DFT results

At the r2SCAN+rVV10 level, an unsupported 6-cation-layer ZrO2 (-111) slab cleaved from the monoclinic P21/c phase (bare, doped with 2 Nd for Zr and 1 O vacancy per 44 Å² cell, dopants in the outermost cation layer) (remark: not checked against measurements) shows a mean effective co-ordination number of neodymium of 5.45, an average Nd bond length of 2.333 Å, an average Bader charge of Nd of 2.15 e, a Nd–Nd NN distance of 3.60 Å, a smallest separation between neodymium and a vacant oxygen site of 2.05 Å and an average change in bond vectors far from the dopants of 0.00 Å.